[HSE06-D3(BJ)//r2SCAN+rVV10] a-SiO₂ (4.1 F/nm²), etch step (*O)3SiF + HCl(g) → (*O)2SiClF + *OH (HCl breaking the Si-O back bond), at the Si atom initially bonded to one F (1.56 Å) and three O (1.61, 1.62, 1.64 Å), 1.64 Å bond cleaved, 1.45 nm² surface cell (remark: r2SCAN+rVV10 missed its lab check on barriers; one patch of a glass that a learned potential made; one site of one small amorphous model; the surface is metastable, as it has a lower form): barrier height ΔE‡ above the adsorbed pre-reaction complex = 1.54 eV, transition-state energy relative to the separated reactants = 1.22 eV, E_a,rev = 1.95 eV, overall energy barrier (largest rise from any state to a later one) = 1.54 eV